Formula; Space group; Functional; Energy of mixing from RuO2 and IrO2 in the Pa-3 structure [meV/atom]
Ir3RuO8 (iridium ruthenium oxide); R-3; DFT (PBEsol); -5.690